{"compound": "short-circuited VN(111)/ZnO(0001)/VN(111) capacitor with a wurtzite film and V-terminated electrodes", "system": "8 cation planes thick, rock-salt VN strained to fit the film, single domain, at the interface that the polarization points away from", "method": "r2SCAN+rVV10", "remark": "not checked against measurements; an electrode reconstructed; an interface reacted", "areal density of O(film)–V(electrode) contacts [per nm²]": 33.3, "minimum distance between O in the film and V in the electrode [angstrom]": 1.99, "avg. contact length, film O to electrode V [angstrom]": 2.03, "areal density of Zn(film)–V(electrode) contacts [per nm²]": 22.2, "minimum distance between Zn in the film and V in the electrode [angstrom]": 2.62, "avg. contact length, film Zn to electrode V [angstrom]": 2.94}